Calculated properties

According to a dielectric-dependent hybrid + spin-orbit coupling, β-AlIn0.5Ga0.5O3/β-Al0.25In0.25Ga1.5O3 on β-Ga2O3(010) has a conduction-band edge of β-Al₀.₂₅In₀.₂₅Ga₁.₅O₃ above that of β-AlIn₀.₅Ga₀.₅O₃ of -0.044 eV, a calculated band gap of β-AlIn₀.₅Ga₀.₅O₃ of 5.138 eV and a calculated band gap of β-Al₀.₂₅In₀.₂₅Ga₁.₅O₃ of 5.016 eV. According to HSE06 + spin-orbit coupling, In₀.₉₃₇₅Al₀.₀₆₂₅As₀.₆₂₅P₀.₃₇₅/InP, coherently strained to (001)-oriented InP has a conduction-band edge of InP above that of In₀.₉₃₇₅Al₀.₀₆₂₅As₀.₆₂₅P₀.₃₇₅ of 0.209 eV, a valence-band edge of In₀.₉₃₇₅Al₀.₀₆₂₅As₀.₆₂₅P₀.₃₇₅ above that of InP of 0.340 eV, a calculated band gap of In₀.₉₃₇₅Al₀.₀₆₂₅As₀.₆₂₅P₀.₃₇₅ of 0.835 eV and a calculated band gap of InP of 1.384 eV. At the HSE06 + spin-orbit coupling level, In0.625Ga0.375As0.0625Sb0.9375/InSb0.75As0.25, coherently strained to (001)-oriented InSb0.75As0.25 (remark: a layer has next to no gap) shows a conduction-band edge of InSb0.75As0.25 above that of In0.625Ga0.375As0.0625Sb0.9375 of -0.153 eV, a valence-band edge of In0.625Ga0.375As0.0625Sb0.9375 above that of InSb0.75As0.25 of 0.115 eV, a calculated band gap of In₀.₆₂₅Ga₀.₃₇₅As₀.₀₆₂₅Sb₀.₉₃₇₅ of -0.013 eV and a calculated band gap of InSb0.75As0.25 of -0.051 eV. According to HSE06 + spin-orbit coupling, In₀.₁₂₅Al₀.₃₇₅Ga₀.₅As₀.₁₂₅Sb₀.₈₇₅/AlSb, coherently strained to (001)-oriented InAs has a conduction-band edge of AlSb above that of In₀.₁₂₅Al₀.₃₇₅Ga₀.₅As₀.₁₂₅Sb₀.₈₇₅ of 0.228 eV, a valence-band edge of In₀.₁₂₅Al₀.₃₇₅Ga₀.₅As₀.₁₂₅Sb₀.₈₇₅ above that of AlSb of 0.238 eV, a calculated band gap of In₀.₁₂₅Al₀.₃₇₅Ga₀.₅As₀.₁₂₅Sb₀.₈₇₅ of 0.954 eV and a calculated band gap of AlSb of 1.419 eV. At the HSE06 + spin-orbit coupling level, In₀.₆₈₇₅Ga₀.₃₁₂₅As₀.₈₁₂₅P₀.₁₈₇₅/InP, coherently strained to (001)-oriented InP shows a conduction-band edge of InP above that of In₀.₆₈₇₅Ga₀.₃₁₂₅As₀.₈₁₂₅P₀.₁₈₇₅ of 0.322 eV, a valence-band edge of In₀.₆₈₇₅Ga₀.₃₁₂₅As₀.₈₁₂₅P₀.₁₈₇₅ above that of InP of 0.402 eV, a calculated band gap of In₀.₆₈₇₅Ga₀.₃₁₂₅As₀.₈₁₂₅P₀.₁₈₇₅ of 0.660 eV and a calculated band gap of InP of 1.384 eV. According to a dielectric-dependent hybrid + spin-orbit coupling, SrZrO3/PbZr0.25Hf0.75O3 on Ba0.5Pb0.5ZrO3(001) (remark: this method failed a lab check: barrier for electrons) has a conduction-band edge of PbZr₀.₂₅Hf₀.₇₅O₃ above that of SrZrO₃ of -1.647 eV. At the HSE06 + spin-orbit coupling level, ZnSe₀.₈₇₅S₀.₁₂₅/Ge, coherently strained to (110)-oriented Ge (remark: this method failed a lab check: barrier for electrons) shows a conduction-band edge of Ge above that of ZnSe0.875S0.125 of -0.024 eV. At the a dielectric-dependent hybrid + spin-orbit coupling level, Ba0.5Pb0.5Hf0.75Sn0.25O3/Sr0.5Ca0.5ZrO3 on Ba0.5Pb0.5Hf0.75Sn0.25O3(001) (remark: this method failed a lab check: barrier for electrons) shows a conduction-band edge of Sr₀.₅Ca₀.₅ZrO₃ above that of Ba₀.₅Pb₀.₅Hf₀.₇₅Sn₀.₂₅O₃ of 0.765 eV. According to a dielectric-dependent hybrid + spin-orbit coupling, β-In₀.₅Al₀.₅GaO₃/β-Al₀.₂₅In₀.₂₅Ga₁.₅O₃, coherently strained to (010)-oriented β-Ga₂O₃ has a conduction-band edge of β-Al0.25In0.25Ga1.5O3 above that of β-In0.5Al0.5GaO3 of 0.120 eV, a calculated band gap of β-In0.5Al0.5GaO3 of 4.691 eV and a calculated band gap of β-Al₀.₂₅In₀.₂₅Ga₁.₅O₃ of 5.016 eV. At the a dielectric-dependent hybrid + spin-orbit coupling level, β-Al0.75Ga1.25O3/β-Al1.25In0.25Ga0.5O3 on β-Al0.75Ga1.25O3(001) shows a conduction-band edge of β-Al₁.₂₅In₀.₂₅Ga₀.₅O₃ above that of β-Al₀.₇₅Ga₁.₂₅O₃ of -0.025 eV, a calculated band gap of β-Al₀.₇₅Ga₁.₂₅O₃ of 5.937 eV and a calculated band gap of β-Al₁.₂₅In₀.₂₅Ga₀.₅O₃ of 6.040 eV. At the HSE06 + spin-orbit coupling level, InP/Al₀.₃₇₅Ga₀.₆₂₅P₀.₃₁₂₅Sb₀.₆₈₇₅, coherently strained to (001)-oriented InP shows a conduction-band edge of Al₀.₃₇₅Ga₀.₆₂₅P₀.₃₁₂₅Sb₀.₆₈₇₅ above that of InP of 0.653 eV, a valence-band edge of InP above that of Al₀.₃₇₅Ga₀.₆₂₅P₀.₃₁₂₅Sb₀.₆₈₇₅ of -0.785 eV, a calculated band gap of InP of 1.384 eV and a calculated band gap of Al₀.₃₇₅Ga₀.₆₂₅P₀.₃₁₂₅Sb₀.₆₈₇₅ of 1.252 eV. According to HSE06 + spin-orbit coupling, MgSe/MgS0.5625Te0.4375 on InP(110) has a conduction-band edge of MgS₀.₅₆₂₅Te₀.₄₃₇₅ above that of MgSe of 0.217 eV, a valence-band edge of MgSe above that of MgS₀.₅₆₂₅Te₀.₄₃₇₅ of -0.933 eV, a calculated band gap of MgSe of 3.533 eV and a calculated band gap of MgS₀.₅₆₂₅Te₀.₄₃₇₅ of 2.817 eV. At the a dielectric-dependent hybrid + spin-orbit coupling level, AgNb₀.₂₅Ta₀.₇₅O₃/KTaO₃, coherently strained to (001)-oriented K₀.₅Na₀.₅Nb₀.₅Sb₀.₅O₃ (remark: this method failed a lab check: barrier for electrons) shows a conduction-band edge of KTaO3 above that of AgNb0.25Ta0.75O3 of 0.129 eV. According to a dielectric-dependent hybrid + spin-orbit coupling, BiAlO₃/LaAlO₃, coherently strained to (001)-oriented LaAlO₃ (remark: this method failed a lab check: barrier for electrons) has a conduction-band edge of LaAlO₃ above that of BiAlO₃ of 1.765 eV. According to HSE06 + spin-orbit coupling, AlSb₀.₆₂₅As₀.₃₇₅/InAs, coherently strained to (001)-oriented InAs has a conduction-band edge of InAs above that of AlSb0.625As0.375 of -1.130 eV, a valence-band edge of AlSb0.625As0.375 above that of InAs of 0.072 eV, a calculated band gap of AlSb0.625As0.375 of 1.357 eV and a calculated band gap of InAs of 0.300 eV. At the HSE06 + spin-orbit coupling level, In0.3125Al0.5625Ga0.125Sb/Ga0.6875In0.3125Sb, coherently strained to (001)-oriented Ga0.6875In0.3125Sb shows a conduction-band edge of Ga0.6875In0.3125Sb above that of In0.3125Al0.5625Ga0.125Sb of -0.638 eV, a valence-band edge of In0.3125Al0.5625Ga0.125Sb above that of Ga0.6875In0.3125Sb of -0.228 eV, a calculated band gap of In₀.₃₁₂₅Al₀.₅₆₂₅Ga₀.₁₂₅Sb of 1.148 eV and a calculated band gap of Ga0.6875In0.3125Sb of 0.282 eV.